DFT results

NaBeSnF7 [P2_1/c] by r²SCAN, of the electrons alone, at long wavelengths → birefringence 0.009, refractive index 1.315